Simulation summary

Ru$_{6}$WTa [No. 123], neutral $\mathrm{Ta_{W}}$ defect, pure-element reservoirs, 32-atom supercell by DFT-PBEsol -> defect formation energy -0.6 eV
MoNbSi [No. 62], neutral $\mathrm{v_{Nb}}$ defect, pure-element reservoirs, 24-atom supercell by mBEEF (remark: doubtful: it includes the strain energy of another functional's geometry) -> defect formation energy 3.0 eV
Al$_{6}$AgCa [No. 123], neutral $\mathrm{Al_{Ca}}$ defect, pure-element reservoirs, 32-atom supercell by WC (remark: doubtful: it includes the strain energy of another functional's geometry) -> defect formation energy 2.4 eV
GaIn$_{2}$Sc$_{2}$N$_{5}$ [No. 166], neutral $\mathrm{v_{N}}$ defect (next to 6 In), pure-element reservoirs, 30-atom supercell by PET-OMat-S (machine-learned potential) -> defect formation energy 1.4 eV
Na$_{2}$Te$_{3}$Mo$_{3}$O$_{16}$ [No. 5], neutral $\mathrm{Li_{i}}$ defect, pure-element reservoirs, 24-atom supercell by DFT (r2SCAN) -> defect formation energy -1.6 eV
In$_{4}$Ni$_{2}$Sc$_{3}$ [No. 174], neutral $\mathrm{v_{Ni}}$ defect (9-fold site), pure-element reservoirs, 27-atom supercell by DFT (r2SCAN) -> defect formation energy 1.5 eV
ZnSnSe$_{2}$ [No. 59], neutral $\mathrm{H_{i}}$ defect, pure-element reservoirs, 32-atom supercell by DFT-PBEsol -> defect formation energy 1.4 eV
AlNbTiN [No. 187], neutral $\mathrm{v_{Ti}}$ defect, pure-element reservoirs, 32-atom supercell by rMS-RPBEl (remark: doubtful: it includes the strain energy of another functional's geometry) -> defect formation energy 2.9 eV
HgCd$_{3}$Se$_{4}$ [No. 6], neutral $\mathrm{v_{Hg}}$ defect, pure-element reservoirs, 32-atom supercell by BEEF-vdW (remark: doubtful: it includes the strain energy of another functional's geometry) -> defect formation energy 1.7 eV
Sc$_{8}$P$_{3}$S$_{4}$ [No. 12], neutral $\mathrm{v_{S}}$ defect (site 2 of 3), pure-element reservoirs, 30-atom supercell by DFT (LDA) (remark: doubtful: it includes the strain energy of another functional's geometry) -> defect formation energy 5.4 eV
Y2NiSi3 [P6/mmm], neutral Ni-on-Si antisite, 24-atom cell, from the pure elements by PET-OMat-S (machine-learned potential) -> defect formation energy 0.8 eV
W$_{2}$Ta [No. 139], neutral $\mathrm{v_{W}}$ defect, supercell of 27 atoms, under tungsten-rich conditions by DFT (r2SCAN) -> defect formation energy 4.1 eV